| Formula | Space group | System | Functional | Remark | Result |
|---|---|---|---|---|---|
| CsTl3Pb4Br12 | Pm | - | AM05 | - | conduction-band effective mass 0.46 m_0 |
| BaPtP | P213 | - | r²SCAN | - | average DOS within approximately ±0.4 eV of the Fermi level 0.385 states/eV per atom |
| Cd4H5F3 | P-43m | - | PBEsol | - | hole effective mass (harmonic mean over directions) 0.400 m_0 |
| cubic BP | - | (110) surface, 14.4 Å thin film | revPBE | doubtful: it includes the strain energy of another functional's geometry | specific surface energy 1.84 J m⁻² |